Calculated properties

r2SCAN run on Mo3Si (Pm-3n, #223), Cr3Si prototype, [110] tensile loading, all other stresses zero finished: separation of the molybdenum–silicon neighbours most extended by the load at 12.5% applied tensile strain = 3.052 Å, separation of the molybdenum–silicon neighbours most extended by the load at 15% applied tensile strain = 3.119 Å, separation of the molybdenum–silicon neighbours most extended by the load at 17.5% applied tensile strain = 3.187 Å